First-principles data

CuAgCo2 [I4/mmm, no. 139] / MACE-MPA-0 (machine-learned potential) / shear modulus (VRH average) 47.97 GPa / Hill Young's modulus E_H 129.8 GPa / second-order elastic constant C11 189.7 GPa / second-order elastic constant C12 162.8 GPa / second-order elastic constant C13 108.4 GPa / second-order elastic constant C33 189.5 GPa
1T-HfSe2 [P-3m1] / r²SCAN (remark: doubtful: it includes the strain energy of another functional's geometry) / heat of formation -1.56 eV/atom
AgCu2Pd6V3 [Cmmm, no. 65] / r²SCAN / computed band gap 0.00 eV
Gd2Ge2O7 [C2/m], (110) surface, 16.6 Å film / r²SCAN / electron affinity (EA) 2.58 eV
ZnZr2N(001) surface [Cmcm, no. 63], 8.8 Å slab / r²SCAN+SOC / density of states N(E) averaged over approximately E_F ± 0.2 eV 0.587 states/eV per atom
Mg3ZnAl3 [P63/m], (10-10) surface, 13.7 Å film / vdW-DF2 / density of states N(E) averaged over approximately E_F ± 0.2 eV 0.383 states/eV per atom
zinc peroxide(001) surface [Pa-3, no. 205], 9.8 Å slab / PBEsol+U (remark: doubtful: it includes the strain energy of another functional's geometry) / surface energy 0.72 J m-2
W2Mo7Pt3 [Pm], Zr substituting for W (site 2 of 2), 1 in 4 / MGGAC / density of states N(E) averaged over approximately E_F ± 0.4 eV 0.838 states/eV per atom
Pt3Cr [I4/mmm, no. 139], Ni_Pt center (site 1 of 2), 1 out of 24 / GGA-PBEsol (remark: doubtful) / total spin magnetic moment of the cell 0.238 Bohr magnetons
rhombohedral nickel carbide, Ir_Ni center, 1 out of 24 / GGA-PBEsol / substitutional energy 0.61 eV
CdZn2S3 [Imm2], (100) surface, 9.7 Å film / vdW-DF3-opt2 / ionization potential 6.15 eV
MoV2Ge6 [C222, no. 21] / MACE-MPA-0 (machine-learned potential) / V/N 14.9 A^3/atom
MgIn2Ga2 [P4/mbm], (100) surface, 10.8 Å film / r²SCAN / computed band gap 0.00 eV
In2Ni6N [Fm-3m, no. 225], neutral Va_In center, 36-site supercell / HSEsol (remark: doubtful: the average over energy may be far from the value at the Fermi level itself, and can even change the other way) / density of states N(E) averaged over approximately E_F ± 0.4 eV 0.388 states/eV per atom
CoBa2B2O6(100) surface [C2/m, no. 12], 8.3 Å slab / GGA-PBEsol (remark: not the ground state; doubtful: the gap is so narrow that the bands may be crossed or inverted) / computed band gap 0.07 eV
C40 niobium digermanide / AM05 / density of states N(E) averaged over approximately E_F ± 0.4 eV 0.353 states/eV per atom
HfZr3N2 [P-3m1], neutral Zr interstitial, 36-atom cell, from the pure elements / r²SCAN+SOC (remark: doubtful: it includes the strain energy of another functional's geometry) / E_f 5.95 eV
AlGaIrCa(11-20) surface [R3m, no. 160], 8.5 Å slab / vdW-DF-cx (remark: doubtful: it includes the strain energy of another functional's geometry) / surface energy 1.51 J m-2
Ni6Y2B(111) surface [Fm-3m, no. 225], 13.4 Å slab / r²SCAN / workfunction 3.76 eV
AlNi5 [Cmmm, no. 65] / HISS / density of states N(E) averaged over approximately E_F ± 0.4 eV 0.247 states/eV per atom / electron spin polarization in an energy window around E_F -14.02 % / largest on-site spin moment 0.895 Bohr magnetons
LiRbGeF6(11-20) surface [P312, no. 149], 5.2 Å slab / HSE / electron affinity (EA) 2.12 eV
Zr3S [Cmcm], (010) surface, 10.0 Å film / r²SCAN / density of states N(E) averaged over approximately E_F ± 0.2 eV 0.954 states/eV per atom
TlLaSSe(11-20) surface [R3m, no. 160], 10.7 Å slab / HSE / average distance from each atom to its closest neighbor 2.871 Å / distance between the top and bottom atomic planes of the slab 8.668 Å / minimum distance between any two atoms 2.682 Å
Fe6Co [I4/mmm], (001) surface, 9.8 Å film / r²SCAN / surface energy 2.43 J m-2